PBEsol+DMFT predicts that ZnIn2VO6 in P1 has a maximum long-time d-shell magnetic moment in the paramagnetic phase of 0.995 μB and a largest instantaneous d-shell moment m_inst of 1.542 μB. PBEsol+DMFT gives the point defect Va_Co⁰ (next to 8 Co and 4 Pd) in Co5Pd3 in I4/mmm (32-atom cell) a maximum long-time d-shell magnetic moment in the paramagnetic phase of 1.685 μB and a largest instantaneous d-shell moment m_inst of 1.911 μB. PBEsol+DMFT predicts that the point defect O_N (site 3 of 4) in Ta4Nb3N7 in P-6m2 (14.3% O) has a maximum long-time d-shell magnetic moment in the paramagnetic phase of 0.152 μB and a largest instantaneous d-shell moment m_inst of 1.599 μB. PBEsol+DMFT predicts that TaWCo4 in P63mc has a maximum long-time d-shell magnetic moment in the paramagnetic phase of 0.288 μB, a largest instantaneous d-shell moment m_inst of 1.494 μB and a quasiparticle mass enhancement of 1.344. PBEsol+DMFT predicts that the (001) surface plane of Zr2MoSi6 in C222 (6.7 Å film) has a maximum long-time d-shell magnetic moment in the paramagnetic phase of 0.007 μB, a largest instantaneous d-shell moment m_inst of 1.730 μB and a quasiparticle mass enhancement of 1.017. PBEsol+DMFT gives CoAl3 in P-3m1 a maximum long-time d-shell magnetic moment in the paramagnetic phase of 0.337 μB, a largest instantaneous d-shell moment m_inst of 1.389 μB and a quasiparticle mass enhancement of 1.567. PBEsol+DMFT predicts that the point defect Ge_Si in Nb4SiC2P in P-6m2 (1 in 4) has a maximum long-time d-shell magnetic moment in the paramagnetic phase of 0.068 μB and a largest instantaneous d-shell moment m_inst of 1.690 μB. PBEsol+DMFT gives TiCo2P2 in P-3m1 a maximum long-time d-shell magnetic moment in the paramagnetic phase of 0.167 μB and a largest instantaneous d-shell moment m_inst of 1.605 μB. PBEsol+DMFT gives Mg3RuO6 in R-3 a maximum long-time d-shell magnetic moment in the paramagnetic phase of 1.947 μB and a largest instantaneous d-shell moment m_inst of 2.400 μB. PBEsol+DMFT predicts that a (001) film of RbTiSe2 (about 8 Å thick (on the ordered crystal's own axes)) has a maximum long-time d-shell magnetic moment in the paramagnetic phase of 1.047 μB and a largest instantaneous d-shell moment m_inst of 1.681 μB. PBEsol+DMFT predicts that a neutral Zr vacancy in ZrMnPt2 in I4/mmm (32-atom cell) has a maximum long-time d-shell magnetic moment in the paramagnetic phase of 3.923 μB and a largest instantaneous d-shell moment m_inst of 4.017 μB. PBEsol+DMFT predicts that the point defect Mo_Mn (next to 3 Mn, 12 Ni and 1 Sc) in ScMn3Ni8 in P3m1 (1 in 9) has a maximum long-time d-shell magnetic moment in the paramagnetic phase of 3.753 μB and a largest instantaneous d-shell moment m_inst of 3.871 μB. PBEsol+DMFT gives the point defect Va_In⁰ in MnPd6In in P4/mmm (32-atom cell) a maximum long-time d-shell magnetic moment in the paramagnetic phase of 4.146 μB and a largest instantaneous d-shell moment m_inst of 4.223 μB. PBEsol+DMFT predicts that the (11-20) surface of Ti2RhNiSb2 in R3m (4.2 Å film) has a maximum long-time d-shell magnetic moment in the paramagnetic phase of 0.411 μB, a largest instantaneous d-shell moment m_inst of 1.660 μB and a quasiparticle mass enhancement of 1.308. PBEsol+DMFT gives the point defect Ni_Fe in D019 Fe3Ge (8.33% Ni) a maximum long-time d-shell magnetic moment in the paramagnetic phase of 1.711 μB and a largest instantaneous d-shell moment m_inst of 2.295 μB. PBEsol+DMFT gives Ta3V2C5 in R-3m a maximum long-time d-shell magnetic moment in the paramagnetic phase of 0.158 μB and a largest instantaneous d-shell moment m_inst of 1.762 μB. PBEsol+DMFT predicts that the (10-11) surface plane of FePt4 in R-3m (4.7 Å film) has a maximum long-time d-shell magnetic moment in the paramagnetic phase of 2.939 μB and a largest instantaneous d-shell moment m_inst of 3.075 μB. PBEsol+DMFT predicts that the (100) surface plane of CaCoNiGe2 in I-4m2 (7.9 Å film) has a maximum long-time d-shell magnetic moment in the paramagnetic phase of 0.565 μB, a largest instantaneous d-shell moment m_inst of 1.442 μB and a quasiparticle mass enhancement of 1.558. PBEsol+DMFT gives Ba2CaRuO6 in Fm-3m (remark: not the ground state) a maximum long-time d-shell magnetic moment in the paramagnetic phase of 1.403 μB, a largest instantaneous d-shell moment m_inst of 2.088 μB and a quasiparticle mass enhancement of 2.179. PBEsol+DMFT gives WMo2VTe8 in P3m1 a maximum long-time d-shell magnetic moment in the paramagnetic phase of 0.776 μB and a largest instantaneous d-shell moment m_inst of 2.009 μB. PBEsol+DMFT predicts that the (001) surface of TlMnCl3 in Pnma (7.2 Å film) has a maximum long-time d-shell magnetic moment in the paramagnetic phase of 4.877 μB and a largest instantaneous d-shell moment m_inst of 4.889 μB. PBEsol+DMFT predicts that the point defect O_N in LaNiN in P42/mmc (1 in 8) has a maximum long-time d-shell magnetic moment in the paramagnetic phase of 0.027 μB and a largest instantaneous d-shell moment m_inst of 0.910 μB. PBEsol+DMFT gives manganese thiochromite in P-1 a maximum long-time d-shell magnetic moment in the paramagnetic phase of 4.476 μB and a largest instantaneous d-shell moment m_inst of 4.540 μB. PBEsol+DMFT predicts that the (110) surface of MnCo2Ga8 in Cmmm (6.4 Å film) has a maximum long-time d-shell magnetic moment in the paramagnetic phase of 2.128 μB and a largest instantaneous d-shell moment m_inst of 2.651 μB. PBEsol+DMFT predicts that the point defect Be_Ge in Mn3Ge in P63/mmc (16.7% Be) has a maximum long-time d-shell magnetic moment in the paramagnetic phase of 1.520 μB and a largest instantaneous d-shell moment m_inst of 2.416 μB. PBEsol+DMFT gives the point defect P_O (next to 2 Ta) in Ba2TaRuO6 in P4/mmm (1 in 24) a maximum long-time d-shell magnetic moment in the paramagnetic phase of 0.815 μB and a largest instantaneous d-shell moment m_inst of 1.482 μB. PBEsol+DMFT gives TaCo2Al in Fm-3m a maximum long-time d-shell magnetic moment in the paramagnetic phase of 0.500 μB and a largest instantaneous d-shell moment m_inst of 1.457 μB. PBEsol+DMFT gives NbRu2Zn in Immm a maximum long-time d-shell magnetic moment in the paramagnetic phase of 0.111 μB, a largest instantaneous d-shell moment m_inst of 1.678 μB and a quasiparticle mass enhancement of 1.156. PBEsol+DMFT predicts that H4CoO2Br2 in C2/m has a maximum long-time d-shell magnetic moment in the paramagnetic phase of 2.856 μB and a largest instantaneous d-shell moment m_inst of 2.882 μB. PBEsol+DMFT predicts that TaNbAu in P4/nmm has a maximum long-time d-shell magnetic moment in the paramagnetic phase of 0.046 μB, a largest instantaneous d-shell moment m_inst of 1.719 μB and a quasiparticle mass enhancement of 1.034. PBEsol+DMFT gives ZrVMn4 in F-43m a maximum long-time d-shell magnetic moment in the paramagnetic phase of 0.670 μB and a largest instantaneous d-shell moment m_inst of 2.116 μB. PBEsol+DMFT gives the (110) surface of V3Se4 in C2/m (9.6 Å film) (remark: not the ground state) a maximum long-time d-shell magnetic moment in the paramagnetic phase of 2.236 μB and a largest instantaneous d-shell moment m_inst of 2.641 μB.